Simulation summary

OH-terminated α-cristobalite SiO2(101) with 4.9 single Si-OH groups per nm², band of the antisymmetric N-C stretch of CH3 bonded to N (2 modes per cell) at the reacting site after the step Al-O-H* + Hf(NMe2)4 → Al-O-Hf(NMe2)3* + HNMe2 (earlier: AlMe3 monomer binds at O-H and loses Me as CH4, then H2O replaces the grafted group's Me with OH, releasing CH4 (twice)), cell area 1.6 nm²
functional: r2SCAN+rVV10
remark: the product may have lower forms
mean length of the bonds involved in the stretch: 1.450 Å
Cartesian force constant of the bonded pair projected onto the bond axis: 20.5 eV/Å²

Ru(0001), with a quarter layer of O in hcp hollows (2×2), band of the antisymmetric Ru-O stretch of O bonded to C and three Ru (one mode per cell) at the reacting site after the step MeOH → OMe* + H* (MeOH dissociates at a bond to H), 1.0 nm² cell
functional: r2SCAN+rVV10
remark: the product may have lower forms
mean length of the bonds involved in the stretch: 2.135 Å
Cartesian force constant of the bonded pair projected onto the bond axis: 5.4 eV/Å²
contribution of the assigned motion to the band: 54 %

surface-hydroxylated α-Al2O3(0001) with bridge-bonded OH at an areal density of 15.3 nm⁻², band of the antisymmetric Al-C stretch of CH3 bonded to Al (mixed with the rock of CH3 bonded to Al; the higher in wavenumber of 2 such; 2 modes per cell) at the reacting site after the step O-SiMe3* + Al2Me6 → O-Al2Me5* + SiMe4 (earlier: SiMe3(NMe2) binds at O-H and loses NMe2 as HNMe2), cell area 1.4 nm²
functional: PBEsol
remark: the product may have lower forms
mean length of the bonds involved in the stretch: 1.976 Å

uncovered (100) face of copper, band of the antisymmetric Cu-N stretch of N bonded to two C and two Cu (mixed with the skeletal bend at N bonded to two C and two Cu; one mode per cell) at the reacting site after the step SiMe3(NMe2) → SiMe3* + NMe2*, cell area 1.0 nm²
functional: PBEsol
remark: the product may have lower forms
mean length of the bonds involved in the stretch: 1.983 Å

(0001)-oriented β-Si3N4 with 6.0 NH2 and 6.0 NH surface species per nm², band of the free N-H stretch of hydrogen-bonded NH2 bonded to Hf and Si (the higher in wavenumber of 2 such; one mode per cell) at the reacting site after the step N-HfCl(NH2)2* + NH3 → N-Hf(NH2)3* + HCl (earlier: HfCl4 binds at N-H and loses Cl as HCl, then NH3 replaces the grafted group's Cl with NH2, releasing HCl (twice)), cell area 1.5 nm²
functional: PBEsol
remark: the product may have lower forms
mean length of the bonds involved in the stretch: 1.021 Å

NH2/H-terminated Si(100)-(2×1) (one of each per dimer, all NH2 on the same side of the dimer row), band of the C-C stretch of CH3 bonded to C (mixed with the rock of CH3 bonded to C; the higher in wavenumber of 2 such; one mode per cell) at the reacting site after the step N-H* + Hf(NEtMe)4 → N-Hf(NEtMe)3* + HNEtMe, cell area 1.2 nm²
functional: rev-vdW-DF2
remark: the product may have lower forms
mean length of the bonds involved in the stretch: 1.534 Å

uncovered (111) face of iridium, band of the symmetric Co-C stretch of CH bonded to two C and Co (one mode per cell) at the reacting site after the step CoCp(CO)2 → Co(C5H5)(CO)* + CO*, cell area 1.0 nm²
functional: r2SCAN+rVV10
remark: the product may have lower forms
mean length of the bonds involved in the stretch: 2.063 Å
Cartesian force constant of the bonded pair projected onto the bond axis: 5.3 eV/Å²
contribution of the assigned motion to the band: 47 %

amorphous InGaZnO4 with 6.9 OH per nm², band of the C-C stretch of CH3 bonded to C (mixed with the twist of SiH2 bonded to N and O; Si-N stretch of NH bonded to C and Si; the 3rd highest in wavenumber of 4 such; one mode per cell) at the reacting site before the step O-SiH2(NHtBu)* + H2O → O-SiH2(OH)* + tBuNH2 (earlier: SiH2(NHtBu)2 binds at O-H and loses NHtBu as tBuNH2), 1.2 nm² cell
functional: PBEsol
remark: one small patch, and a learned potential made the glass
mean length of the bonds involved in the stretch: 1.529 Å

uncovered (110) face of molybdenum, band of the antisymmetric C-H stretch of CH2 bonded to C and Ru (2 modes per cell) at the reacting site after the step Ru(dmbd)(CO)3 → Ru(dmbd)(CO)2* + CO* (dmbd = 2,3-dimethylbutadiene), cell area 1.1 nm²
functional: PBEsol
remark: the product may have lower forms
mean length of the bonds involved in the stretch: 1.096 Å

uncovered (111) face of rhodium, band of the symmetric Rh-C stretch of CH2 bonded to C and two Rh (mixed with the skeletal bend at CH2 bonded to C and two Rh; skeletal bend at Rh bonded to C and 9 Rh; one mode per cell) at the reacting site before the step Et* + H* → C2H6 (earlier: C2H6 dissociates at a bond to H), cell area 1.0 nm²
functional: rev-vdW-DF2
mean length of the bonds involved in the stretch: 2.144 Å